{"compound": "AgCuIn₂Te₄(100) surface", "space_group": "I4̄2m, no. 121", "system": "15.8 Å slab", "method": "HSE06 hybrid DFT", "γ_surf [J m⁻²]": 0.64}
{"compound": "TaFePt₂", "space_group": "I4/mmm, no. 139", "system": "neutral antisite platinum on the iron sublattice (Pt_Fe), 36-atom supercell", "method": "OFR2", "DOS near EF (about ±0.4 eV) [states/eV per atom]": 0.548, "spin polarization near EF [%]": -42.05, "total spin magnetic moment of the cell [Bohr magnetons]": 18.76, "maximum spin magnetic moment on a single atom [Bohr magnetons]": 2.482}